Calculated properties

Formula & Space group & Case & Method & Remark & Magnetic moment [μ_B/atom] & experiment \\
\hline
Hf$_{4}$VSSe$_{9}$ & P3m1 & with the lattice vectors of Hf$_{4}$ZrSSe$_{9}$ & sX-LDA & - & 0.07 & - \\
LaFeNb$_{2}$O$_{7}$Br & P4/mmm & - & PBEsol+SOC & - & 0.35 & - \\
monoclinic sodium nickelate & - & +1.5% equibiaxial strain in (001), other strain components zero & PBEsol & - & 0.25 & - \\
V$_{3}$Se$_{4}$Te$_{2}$ & P3m1 & FM & rev-vdW-DF2 & - & 0.30 & - \\
CrGeAl$_{2}$ & I4/mmm & at 5 GPa & PBEsol & - & 0.00 & - \\
Cr$_{2}$Se$_{2}$ClI & Pmm2 & - & TM & - & 1.00 & - \\
U$_{3}$ReO$_{12}$ & Im-3m & (110) in-plane biaxial strain of +0.75% & LDA+U & - & 0.06 & - \\
Y3MnO & P4/mbm & - & r2SCAN & - & 0.70 & - \\
Fe$_{3}$PtNi$_{12}$ & P4/mmm & - & r2SCAN+rVV10 & - & 1.13 & - \\
Mo$_{2}$IrO$_{6}$ & P-3m1 & - & LDA & not the ground state & 0.40 & - \\
CaFeSb$_{2}$ & P4/nmm & at 1 GPa & PBEsol & - & 0.00 & - \\
Nd2ScNO3 & I4mm & - & PBEsol+U+SOC & - & 0.84 & - \\
Mn$_{2}$Pt$_{3}$Al & P4mm & - & optB88-vdW & - & 1.22 & - \\
NaSr$_{2}$Fe$_{2}$N$_{3}$ & C2/c & -4.5% [100] uniaxial strain, lateral dimensions fixed & r2SCAN & - & 0.00 & - \\
Fe$_{5}$Ni$_{6}$Ge & C2/m & - & HSE12s & - & 1.71 & - \\
NaCl-type neptunium monotelluride & - & - & HSE06 & - & 2.26 & - \\
Mn$_{2}$Co$_{3}$Sn & P-3m1 & - & rMS-RPBEl & - & 1.51 & - \\
CaFeIrGe$_{2}$ & C2 & - & EV93 & - & 0.39 & - \\
MgCoIrSn & F-43m & - & revTPSS & - & 0.13 & - \\
Ba$_{2}$Mn$_{3}$Sb$_{2}$O$_{2}$ & I4/mmm & - & WC & - & 0.97 & - \\
Co7Pd2 & P-62m & - & r2SCAN & - & 1.54 & - \\
Fe$_{2}$CoNi$_{3}$ & P2/m & - & LDA & - & 1.41 & - \\
Au$_{2}$MnF$_{6}$ & C2/m & - & optB86b-vdW & - & 0.33 & - \\
ZrV$_{2}$SiC$_{4}$ & P3m1 & with the lattice vectors of ZrMo$_{2}$SiC$_{4}$ & MS-PBEl & - & 0.25 & - \\
L12 CoNi$_{3}$ & - & - & HSE06 & doubtful & 1.02 & Co0.25Ni0.75 (alloy, Fm-3m): saturation moment per atom 0.89 μB \\
Co$_{6}$IrGe$_{4}$ & P3m1 & - & PBEsol & - & 0.34 & - \\
Sc2Co9Ga & P4/mmm & - & LDA & - & 0.86 & - \\
Pt$_{2}$FePd & Imm2 & - & LDA & - & 0.90 & - \\
Nb$_{2}$MoCo & P4/mmm & - & SCAN+rVV10 & - & 0.35 & - \\
manganese molybdate & P4/nbm & with the lattice vectors of CaMoO$_{4}$ & vdW-DF2 & - & 0.83 & - \\
Fe$_{3}$Co$_{2}$Pt$_{4}$Ni$_{3}$ & P2/m & - & PBEsol & - & 1.31 & - \\
Fe$_{7}$SnAl$_{4}$ & P-3m1 & - & HSE06 & - & 1.53 & - \\